Computed values

[DFT (r2SCAN)] Ru [#194], interstitial C paired with Mg substituting for Ru, 96-site supercell: distance between the magnesium and carbon atoms in the most energetically favorable arrangement found = 2.11 Å
[r²SCAN+rVV10] clean TiN(100), etch step CF4(g) → CF3 (on 2 Ti) + F (on 1 Ti) (CF4 breaking its C-F bond), 1.16 nm² cell (remark: not checked against measurements): energy barrier from the adsorbed state = 0.92 eV, transition-state energy relative to the separated reactants = 0.59 eV, backward reaction barrier = 3.18 eV, overall activation energy, taken as the largest climb from any state to a later one = 0.92 eV
[HSE06 on r²SCAN geometries] amorphous Ga-Zn oxide (Ga:Zn = 1:5), Zn atom (neighbours O at 2.00, 2.01, 2.02 and 2.16 Å; H at 1.77 Å; nearest metal Zn at 2.92 Å; 1.77 Å from the defect) at interstitial H (charge -1; as H on metal; nearest metals Zn at 1.8 Å, Zn at 1.8 Å, Zn at 2.6 Å, Zn at 2.8 Å and Zn at 2.8 Å) (remark: such values missed their lab check; a learned potential made the glass; usually not the lowest form at this charge): ⁶⁷Zn NQCC (C_Q) = -4.1 MHz, electric field gradient asymmetry parameter = 0.54
[PBEsol ΔSCF on r²SCAN+rVV10 geometries] Si0.5Ge0.5(100) with Si–OH and Ge–H on every dimer, alternating sides along the dimer row, In atom (in C2H6In; bonded to 2 C, and to O of the surface) of the adsorbed product of the step O-H* + InMe3 → O-InMe2* + CH4, coverage 0.82 per nm² (remark: not checked against measurements; one random arrangement of the alloy; the product may have lower forms): BE(In 3d5/2) − BE(In 3d5/2, In bonded to 3 C in gaseous InMe3) = -1.04 eV
[r²SCAN molecular dynamics] clean Cu(111) surface after addition of 1.5 I/nm², recoil ejection of CuI from the surface, kick along the outward normal to the group CuI as a whole with ligands that it shared with its neighbours, which has 9 Cu-Cu and 2 I-Cu bonds to the surface and whose Cu lies 2.22 Å below the highest atom, 0.66 nm² cell at 0 K (remark: this method missed its lab check on differences between elements' cohesive energies; the threshold for a recoil of one of its atoms alone could be quite different): energy threshold for recoil-induced ejection (E_thr) = 5.20 eV, recoil threshold energy normalised by the frozen-atom removal energy = 1.07
[transition-state theory with Eckart tunneling on PW6B95-D3(BJ)//ωB97X-D3(BJ)] protonolysis reaction RhF6 + HN(CH3)2 → Rh(N(CH3)2)F5 + HF in the gas phase (remark: the same calculation in ωB97M-V missed its lab check on rates; in ωB97M-V at 300 °C it's limited by collisions, so only an upper bound; needs a change of spin, so may be far slower; overstated, as the saddle lies below the reactants): common logarithm of the quartet-path rate coefficient (cm³ molec⁻¹ s⁻¹) in the high-pressure limit (HPL) at 100 °C = -9.4, common logarithm of the quartet-path rate coefficient (cm³ molec⁻¹ s⁻¹) in the high-pressure limit (HPL) at 200 °C = -9.4, common logarithm of the quartet-path rate coefficient (cm³ molec⁻¹ s⁻¹) in the high-pressure limit (HPL) at 300 °C = -9.3, common logarithm of the quartet-path rate coefficient (cm³ molec⁻¹ s⁻¹) in the high-pressure limit (HPL) at 400 °C = -9.3
[HSE06 on r²SCAN geometries] In-Ga-Zn oxide (amorphous, 3:1:1 metal atomic ratio), In atom (neighbours O at 2.11, 2.16, 2.17, 2.17, 2.22 and 2.35 Å; nearest metal Zn at 2.95 Å; 3.39 Å from the defect) at an O vacancy with one H 2.4 Å away (charge 0; as H on metal; the missing O was bonded to 3 In and 1 Ga; the metals nearest to the vacant site are Ga at 1.6 Å, In at 2.3 Å, In at 2.5 Å, In at 3.6 Å and Ga at 3.8 Å) (remark: not checked against measurements; a learned potential made the glass; it may ionize in a larger cell; this method's Ga and In couplings were 30 to 70% too small in two measured radicals; the isotropic part lacks core polarization; this form is never the stable one in HSE06): isotropic hyperfine interaction with the indium-115 nucleus = 99.0 MHz, ¹¹⁵In A-tensor principal value (smallest by absolute value) = 94.0 MHz, principal hyperfine parameter A_ii of ¹¹⁵In (second largest in magnitude) = 94.0 MHz, ¹¹⁵In hyperfine coupling tensor principal component (largest in magnitude) = 109 MHz
[r²SCAN on r²SCAN+rVV10 geometries] amorphous-phase As2Se3, reaction As-Se + H2 → As-H + H-Se of one molecule with one As-Se bond, at one 2.52 Å bond picked for a low product, with the attacked As bonded to 3 Se, and the leaving Se to 2 As at an angle of 87° to the bond (remark: barely checked against measurements; a learned potential made the glass; probably about 0.2 eV too low, to judge by coupled cluster on molecules): energy of the transition state with respect to the separated reactants (free molecule and glass) = 1.42 eV, activation energy relative to the molecule's lowest-energy state next to the bond = 1.29 eV